DFT results

Formula, Case, Functional, Remark, "Arrhenius activation energy Ea with the adsorbed state as initial state, T = 250 °C [eV]", log10 of the rate constant from the adsorbed state in s⁻¹ at 250 °C, log10 of the reverse rate constant in s⁻¹ at 250 °C, Arrhenius activation energy for desorption of the gaseous product at 250 °C [eV], "lg(k_des/s⁻¹) for gaseous product desorption, T = 250 °C", log10 of the reactive uptake coefficient at 250 °C
OH-terminated amorphous SiO2 (4.1 OH nm⁻²), "reaction O-H* + HfCl4 → O-HfCl3* + HCl at a full inhibitor layer of 1,3-dimethylimidazol-2-ylidene (bound by IMe + H* → C5H9N2*; 0.7 per nm²), surface cell area 1.45 nm², p = 10 Pa", transition-state theory on optB88-vdW//r2SCAN+rVV10, not checked against measurements; one patch of a glass that a learned potential made; the slab has a lower form; with estimated vibrations, 0.78, 5.6, 9.0, 0.35, 12.2, 0.0